Computed values

## Ni7CoFe4 (space group P-1)
r2SCAN + SOC results
Co orbital magnetic moment (spin quantization axis along [0.43 1 0.37]): 0.078 Bohr magnetons
Co orbital magnetic moment (spin quantization axis along [1 −0.10 −0.38]): 0.074 Bohr magnetons

## Sc3CrC4 (space group Immm)
r2SCAN + SOC results
Cr orbital magnetic moment (spin quantization axis along [1 0 0.01]): -0.014 Bohr magnetons
orbital moment μL of Cr for b-axis magnetisation: -0.013 Bohr magnetons

## CuNi6S8 (space group R-3)
r2SCAN + SOC results
orbital moment of Ni for a-axis magnetisation: 0.018 Bohr magnetons

## In5CoTi (space group P4/mmm)
r2SCAN + SOC results
orbital magnetic moment of titanium with spins along c: -0.044 Bohr magnetons
orbital moment of Co for a-axis magnetisation: 0.080 Bohr magnetons

## V2Mn (space group Cmcm)
r2SCAN + SOC results
orbital moment μL of Mn for b-axis magnetisation: 0.011 Bohr magnetons
orbital moment of Mn for a-axis magnetisation: 0.012 Bohr magnetons

## Fe8Nb3Hf (space group P3m1)
r2SCAN + SOC results
orbital moment of Hf for a-axis magnetisation: -0.023 Bohr magnetons

## CoLaP (space group P63/mmc)
r2SCAN + SOC results
orbital magnetic moment of lanthanum with spins along c: -0.002 Bohr magnetons
orbital moment of La for a-axis magnetisation: -0.013 Bohr magnetons

## Pt6Ni5Fe (space group Cmmm)
r2SCAN + SOC results
orbital moment of Fe for a-axis magnetisation: 0.074 Bohr magnetons
orbital magnetic moment of iron with spins along c: 0.073 Bohr magnetons

## Ga2Co4Ca3 (space group C2/m)
r2SCAN + SOC results
Ga orbital magnetic moment (spin quantization axis along [1 0 −0.41]): -0.003 Bohr magnetons
orbital moment μL of Ga for b-axis magnetisation: 0.006 Bohr magnetons

## IrNiCoFe (space group Pmmm)
r2SCAN + SOC results
orbital moment of Fe for a-axis magnetisation: 0.091 Bohr magnetons
orbital moment of Ni for a-axis magnetisation: 0.030 Bohr magnetons
orbital moment of Ir for a-axis magnetisation: 0.083 Bohr magnetons
orbital magnetic moment of iron with spins along c: 0.071 Bohr magnetons

## Pt2FeSc (space group P4/mmm)
r2SCAN + SOC results
orbital magnetic moment of iron with spins along c: 0.061 Bohr magnetons
orbital moment of Fe for a-axis magnetisation: 0.048 Bohr magnetons

## ReMgF6 (space group R-3)
r2SCAN + SOC results
orbital magnetic moment of rhenium with spins along c: -0.201 Bohr magnetons
orbital magnetic moment of fluorine with spins along c: 0.007 Bohr magnetons
orbital moment of Re for a-axis magnetisation: -0.203 Bohr magnetons
orbital moment of F for a-axis magnetisation: 0.007 Bohr magnetons

## CoV2Ti2 (space group I4/mmm)
r2SCAN + SOC results
orbital moment of Co for a-axis magnetisation: 0.040 Bohr magnetons

## Ir7CoFe4 (space group P-3m1)
r2SCAN + SOC results
orbital moment of Co for a-axis magnetisation: 0.056 Bohr magnetons

## MnFe6Ge (space group P-6m2)
r2SCAN + SOC results
orbital magnetic moment of manganese with spins along c: 0.010 Bohr magnetons
orbital moment of Mn for a-axis magnetisation: 0.011 Bohr magnetons

## β-technetium(III) chloride
r2SCAN + SOC results
Tc orbital magnetic moment (spin quantization axis along [0.95 0 1]): 0.014 Bohr magnetons
orbital moment μL of Tc for b-axis magnetisation: 0.002 Bohr magnetons

## Pt5RhV2 (space group Pbam)
r2SCAN + SOC results
orbital moment μL of V for b-axis magnetisation: -0.003 Bohr magnetons
orbital moment μL of Rh for b-axis magnetisation: 0.024 Bohr magnetons
orbital moment of V for a-axis magnetisation: -0.001 Bohr magnetons
orbital moment of Rh for a-axis magnetisation: 0.021 Bohr magnetons

## Fe2Mn5Cr (space group I4/mmm)
r2SCAN + SOC results
orbital magnetic moment of chromium with spins along c: -0.018 Bohr magnetons
orbital magnetic moment of iron with spins along c: 0.032 Bohr magnetons
orbital moment of Cr for a-axis magnetisation: -0.017 Bohr magnetons
orbital moment of Fe for a-axis magnetisation: 0.048 Bohr magnetons

## CoMnScGe2 (space group I-4m2)
r2SCAN + SOC results
orbital magnetic moment of scandium with spins along c: -0.003 Bohr magnetons
orbital magnetic moment of manganese with spins along c: 0.018 Bohr magnetons
orbital moment of Sc for a-axis magnetisation: -0.008 Bohr magnetons
orbital moment of Mn for a-axis magnetisation: 0.019 Bohr magnetons

## NbFeGa (space group Imma)
r2SCAN + SOC results
orbital moment of Nb for a-axis magnetisation: 0.009 Bohr magnetons
orbital moment of Ga for a-axis magnetisation: -0.002 Bohr magnetons
orbital moment μL of Nb for b-axis magnetisation: 0.005 Bohr magnetons
orbital moment μL of Ga for b-axis magnetisation: -0.001 Bohr magnetons

## Pt3Rh2Co (space group P21/m)
r2SCAN + SOC results
Co orbital magnetic moment (spin quantization axis along [1 0 −0.22]): 0.074 Bohr magnetons
orbital moment μL of Co for b-axis magnetisation: 0.071 Bohr magnetons

## Al4Fe8Y (space group I4/mmm)
r2SCAN + SOC results
orbital magnetic moment of yttrium with spins along c: -0.007 Bohr magnetons
orbital magnetic moment of aluminum with spins along c: -0.003 Bohr magnetons
orbital moment of Y for a-axis magnetisation: -0.011 Bohr magnetons
orbital moment of Al for a-axis magnetisation: -0.001 Bohr magnetons

## RuMn2Ti3 (space group P4/mmm)
r2SCAN + SOC results
orbital magnetic moment of manganese with spins along c: 0.010 Bohr magnetons
orbital magnetic moment of ruthenium with spins along c: 0.011 Bohr magnetons
orbital moment of Mn for a-axis magnetisation: 0.012 Bohr magnetons
orbital moment of Ru for a-axis magnetisation: 0.010 Bohr magnetons

## EuSrH2Br2 (space group P4mm)
r2SCAN + SOC results
orbital magnetic moment of europium with spins along c: -0.022 Bohr magnetons
orbital moment of Eu for a-axis magnetisation: -0.013 Bohr magnetons